Crystal; Space group; System; Functional; Remark; Result
FeWV₂; Fm-3m; -; r²SCAN; -; "electronic density of states near the Fermi level (within about 0.2 eV) 0.392 states/eV per atom; G_H 121.6 GPa; Young's modulus E in the Hill approximation 313.9 GPa; second-order elastic constant C11 473.5 GPa; second-order elastic constant C12 138.9 GPa; second-order elastic constant C44 97.98 GPa"
BiAgSrBa; F-43m; -; HSE06; doubtful: the gap is so narrow that the bands may be inverted; orientationally averaged effective hole mass (harmonic average) 0.159 m₀
CuRuW; I4mm; -2% biaxial strain parallel to (110); r2SCAN+rVV10; -; "electronic density of states near the Fermi level (within about 0.2 eV) 0.913 states/eV per atom; mean Fermi speed 2.297 10⁵ m/s"
BiPtLaO; P4/nmm; -; LAK; -; electronic density of states near the Fermi level (within about 0.2 eV) 0.412 states/eV per atom